First-principles data

crystal & system & theory & remark & result \\
\hline
substrate-free HfO$_{2}$ film with a thickness of 2 cation layers, cut parallel to the (001) plane of the polar Pca21 crystal & polar axis ∥ c, 1 × (F⁻ added at the P+ face, O → F at the P− face)/26 Å², faces defined by as-cut P & r²SCAN+rVV10 & not checked against measurements; the film left that phase as it relaxed, and what it became depends on the search & change from the bulk in the spacing between cation layers 1 and 2 (counted from the polarization's positive face) -11.2 % \\
gaseous Cu(acac)(CNMe) & name: (acetylacetonato)(methyl isocyanide)copper & B2GP-PLYP-D3(BJ)//ωB97X-D3(BJ) & not checked against measurements; the ion is at best metastable & anion vertical detachment energy 0.68 eV \\
clean Si(001)-2×1 with rebonded SB steps & reaction SiH3CH3(g) → SiH2CH3* + H* (dissociative adsorption) at the two atoms of the upper terrace's last dimer (bare Si and bare Si), 4.73 nm² cell & transition-state theory on HSE06-D3(BJ)//r²SCAN+rVV10 & r2SCAN+rVV10 missed its lab check on barriers; the steps were kept buckled, though a level form with spins is lower in some methods & log10 of the rate of crossing the barrier in s⁻¹ (from the gas at 1 Torr, per free site, 400 °C) 3.9; log10 of the rate of crossing the barrier in s⁻¹ (from the gas at 1 Torr, per free site, 600 °C) 3.5; log10 of the rate of crossing the barrier in s⁻¹ (from the gas at 1 Torr, per free site, 800 °C) 3.3; log10 of the rate of crossing the barrier in s⁻¹ (from the gas at 1 Torr, per free site, 1000 °C) 3.1 \\
otherwise hydrogen-covered (0001) face of 4H-SiC with bilayer steps & reaction SiCl4(g) → SiCl3* + Cl* (dissociative adsorption; SiCl3 goes to the C atom and Cl to the Si atom) at an atom of a step's edge and the lower terrace's nearest (bare C and bare Si), surface cell area 2.62 nm² & HSE06-D3(BJ)//r²SCAN+rVV10 & r2SCAN+rVV10 missed its lab check on barriers & activation barrier (from the adsorbed state) -0.08 eV; transition-state energy (relative to the separated reactants) -0.61 eV; reverse barrier 2.22 eV; overall barrier (largest rise from any state to a later one) 0.00 eV \\
hafnium-doped R3m InGaZnO$_{4}$ with a dopant concentration of 3.1×10²¹ cm⁻³ (25% of the gallium sites) & Ga and Zn on separate crystal planes, periodically arranged neutral dopants, cell fixed to the undoped r2SCAN one, spin-orbit interaction omitted & HSE06 on r²SCAN geometries & not checked against measurements; the Fermi level is uncertain & Fermi level above the conduction band edge 2.042 eV \\
the gas-phase ion-pair formation e⁻ + CrS → Cr⁺ + S⁻ + e⁻ & - & r²SCAN-D4//ωB97X-D3(BJ) & not checked against measurements & thermochemical threshold energy at 0 K 8.58 eV \\
amorphous SiO2 with 4.1 OH per nm² & reaction O-H* + (O)2Si(OEt)2* → (O)3Si(OEt)* + EtOH (later ligand exchange; following O-H* + Si(OEt)4 → O-Si(OEt)3* + EtOH and then O-H* + O-Si(OEt)3* → (O)2Si(OEt)2* + EtOH; the grafted Si is bonded to two O of the surface), 1.45 nm² cell & ωB97M-V//r²SCAN+rVV10 & not checked against measurements; may be largely strain; one patch of a glass that a learned potential made & reaction energy (to the separated products) 1.71 eV; reaction energy (to the adsorbed products, before desorption) 0.92 eV; desorption energy of the gaseous product 0.79 eV \\
fluorinated α-Al$_{2}$O$_{3}$ (0001) surface with an F coverage of 10.2 nm⁻² & reaction Al(py)* + 3 F* → Al vacancy + AlF3(py)(g) (py = pyridine) at a top Al atom (originally bonded to 3 F and 3 O), 1.37 nm² cell of a rebuilt version of the surface & RPBE//r²SCAN+rVV10 & not checked against measurements; a state may be metastable; the starting site has a lower form; the surface has many rebuilt forms, and lower ones may exist & desorption energy of the etch product 2.68 eV \\
InGaZnO$_{4}$ with an amorphous structure & Ga atom (bonded to 4 O; 3.76 Å from the defect) at an O vacancy holding one H (charge +1; as H on metal; the missing O was bonded to 2 Ga and 1 Zn; nearest metals Ga at 1.9 Å, Zn at 2.4 Å, Ga at 2.9 Å, Ga at 3.0 Å and In at 3.5 Å) & DFT (r2SCAN) & such values missed their lab check; a learned potential made the glass & quadrupole coupling C_Q of ⁷¹Ga 14.1 MHz; field-gradient asymmetry η 0.58 \\
the gas-phase dissociation SbCl3(OH2) → SbCl2(OH2) + Cl & - & ωB97M-V//ωB97X-D3(BJ) & not checked against measurements & bond dissociation energy at 0 K 3.42 eV \\
O loss from RuO(acac)* to give Ru(acac)* and O* on Ru(10-11) & acac: acetylacetonate & rev-vdW-DF2 & - & Ru-O distance in the transition state (breaking bond) 2.61 Å; magnitude of the transition state's imaginary frequency (rigid slab) 153 cm-1; net Bader charge on the adsorbate in the transition state -1.21 e; zero-point correction to the forward barrier -0.04 eV \\
TiN(111) with a complete O monolayer at the would-be N positions and 1/3 ML of H bound to O & C atom (in a molecule with no bond to the surface; bonded to 3 H and N; one of 3 alike) of intact adsorbed NMe3, surface concentration Γ = 1.08 nm⁻² & r²SCAN ΔSCF on r²SCAN+rVV10 geometries & not checked against measurements; an idealized termination; the hole is probably overscreened in this small cell; a charge-transfer final state, so the main line may lie higher & core-level C 1s binding-energy shift (relative to C bonded to 3 H and N in gaseous NMe3, after adding the adsorbate-free surface's work function) -0.10 eV; final-state (screening) part of the C 1s shift (relative to C bonded to 3 H and N in gaseous NMe3, after adding the adsorbate-free surface's work function) -1.64 eV \\